DFT results

PBEsol on HSE06 geometries predicts that the Zr self-interstitial in monoclinic ZrO₂ in P2₁/c, monoclinic (charge +1, spin 1/2, about C1 symmetry, nucleus: Zr with 7 O at 2.06 to 2.33 Å and 1 Zr at 2.57 Å, 2.57 Å from the atom with the most spin) (remark: not checked against measurements) has a quadrupolar coupling constant of ⁹¹Zr of 44.0 MHz.